Computed values

tetragonal Al3 Os2 (I4/mmm), unsupported nanowire of diameter 0.47 nm with its axis along [100], made, 4 atoms per repeat, as Al2Os2, 300 K, current along the wire by PBEsol on rescaled r²SCAN geometries (remark: not checked against measurements; the relaxation wasn't fully converged) → G_ball (ΔE_F = -0.2 eV) 3.12 G₀, G_ball (ΔE_F = -0.1 eV) 3.23 G₀, G_ball (ΔE_F = +0.1 eV) 3.31 G₀, G_ball (ΔE_F = +0.2 eV) 3.64 G₀
WC (P-6m2), free-standing 1.86 nm diameter [2-1-10] nanowire, 76 atoms per repeat, as W38C38, 300 K, current along the wire by PBEsol on rescaled r²SCAN geometries (remark: not checked against measurements) → G_ball (ΔE_F = -0.2 eV) 14.5 G₀, G_ball (ΔE_F = -0.1 eV) 16.3 G₀, G_ball (ΔE_F = +0.1 eV) 15.4 G₀, G_ball (ΔE_F = +0.2 eV) 15.3 G₀
tetragonal Al1 Ti1 (P4/mmm), unsupported nanowire of diameter 1.28 nm with its axis along [100], made, indices of the four-atom cell, 32 atoms per repeat, as Al16Ti16, 300 K, current along the wire by PBEsol on rescaled r²SCAN geometries (remark: not checked against measurements) → ballistic conductance 6.01 G₀, ballistic conductance normalised to cross-sectional area 0.364 ×10¹⁵ S/m², Sharvin conductance per unit area relative to the bulk value 0.407, relative conductivity σ/σ_bulk (constant-τ approximation, same τ for both) 0.159, majority-spin fraction of the ballistic conductance 49 %
tetragonal As1 Ta1 (I4₁md), unsupported nanowire of diameter 1.86 nm with its axis along [100], made, 54 atoms per repeat, as Ta27As27, 300 K, current along the wire by PBEsol on rescaled r²SCAN geometries (remark: not checked against measurements; partly reconstructed from the ideal cut) → ballistic conductance 7.02 G₀, ballistic conductance normalised to cross-sectional area 0.202 ×10¹⁵ S/m², Sharvin conductance per unit area relative to the bulk value 4.99, relative conductivity σ/σ_bulk (constant-τ approximation, same τ for both) 1.79, majority-spin fraction of the ballistic conductance 45 %
orthorhombic Ru2 Si1 (Pnma), unsupported nanowire of diameter 0.79 nm with its axis along [010], made, 15 atoms per repeat, as Ru10Si5, 300 K, current along the wire by r2SCAN meta-GGA (remark: not checked against measurements; magnetic here, unlike the bulk, perhaps spuriously; functionals differ widely on its moments) → G_ball (ΔE_F = -0.2 eV) 4.27 G₀, G_ball (ΔE_F = -0.1 eV) 3.18 G₀, G_ball (ΔE_F = +0.1 eV) 3.23 G₀, G_ball (ΔE_F = +0.2 eV) 4.39 G₀
orthorhombic Ir1 Si1 (Pnma), unsupported nanowire of diameter 0.81 nm with its axis along [100], made, 20 atoms per repeat, as Ir10Si10, 300 K, current along the wire by RPBE on rescaled r²SCAN geometries (remark: not checked against measurements; partly reconstructed from the ideal cut; gapped, so only thermal carriers conduct and the value is very unsure) → ballistic conductance 0.810 G₀, ballistic conductance normalised to cross-sectional area 0.120 ×10¹⁵ S/m², Sharvin conductance per unit area relative to the bulk value 0.610, relative conductivity σ/σ_bulk (constant-τ approximation, same τ for both) 0.504
trigonal Al3 Ni2 (P-3m1), unsupported nanowire of diameter 0.61 nm with its axis along [10-10], made, 15 atoms per repeat, as Al9Ni6, 300 K, current along the wire by RPBE on rescaled r²SCAN geometries (remark: not checked against measurements; very sensitive to the Fermi level) → G_ball (ΔE_F = -0.2 eV) 4.04 G₀, G_ball (ΔE_F = -0.1 eV) 2.68 G₀, G_ball (ΔE_F = +0.1 eV) 3.60 G₀, G_ball (ΔE_F = +0.2 eV) 3.39 G₀
cubic Hf1 N1 (Fm-3m), unsupported nanowire of diameter 0.8 nm with its axis along [110], made, 14 atoms per repeat, as Hf7N7, 300 K, current along the wire by r2SCAN meta-GGA (remark: not checked against measurements; magnetic here, unlike the bulk, perhaps spuriously; another spin state competes) → G_ball (ΔE_F = -0.2 eV) 1.51 G₀, G_ball (ΔE_F = -0.1 eV) 1.38 G₀, G_ball (ΔE_F = +0.1 eV) 1.70 G₀, G_ball (ΔE_F = +0.2 eV) 2.29 G₀
tetragonal Pt2 Si1 (I4/mmm), unsupported nanowire of diameter 1.09 nm with its axis along [100], made, 24 atoms per repeat, as Pt16Si8, 300 K, current along the wire by PBEsol + non-self-consistent spin-orbit coupling on rescaled r²SCAN geometries (remark: not checked against measurements) → G_ball (ΔE_F = -0.2 eV) 6.06 G₀, G_ball (ΔE_F = -0.1 eV) 5.65 G₀, G_ball (ΔE_F = +0.1 eV) 6.06 G₀, G_ball (ΔE_F = +0.2 eV) 5.11 G₀
cubic Al1 Sc1 (Pm-3m), unsupported nanowire of diameter 0.77 nm with its axis along [111], made, 14 atoms per repeat, as Al7Sc7, 300 K, current along the wire by PBEsol on rescaled r²SCAN geometries (remark: not checked against measurements; partly reconstructed from the ideal cut; very sensitive to the Fermi level) → G_ball (ΔE_F = -0.2 eV) 4.63 G₀, G_ball (ΔE_F = -0.1 eV) 4.32 G₀, G_ball (ΔE_F = +0.1 eV) 2.29 G₀, G_ball (ΔE_F = +0.2 eV) 2.16 G₀